Simulation summary

compound, case, theory, remark, result
V_In close to the interface of HfO2 and In-terminated InAs(001), "in InAs, 1.0 Å from HfO2/InAs interface 2, lower cation-terminated InAs(001) face, site coordinated by 2 As and 2 O", HISS, one site in one model; a metastable level in HSE06; the defect moves or rebonds away from this site; the same calculation in HSE06 missed its lab check, Fermi level position above the InAs VBM where the stable charge state changes between +2 and +1 0.27 eV
an As vacancy near the interface of Al2O3 on In-terminated InAs(001), "2.0 Å into the InAs from interface 1, the upper cation-terminated (001) face of InAs against Al2O3", r²SCAN, one site in one model; one charge is only metastable; a nearby site is lower; a lower state of another sort isn't counted; includes a wider rearrangement of the stack; the defect moves or rebonds away from this site; the same calculation in HSE06 missed its lab check, Fermi level position above the InAs VBM where the stable charge state changes between +2 and +1 -0.12 eV; Fermi level position above the InAs VBM where the stable charge state changes between +1 and 0 0.86 eV; Fermi level position above the InAs VBM where the stable charge state changes between +1 and -1 0.80 eV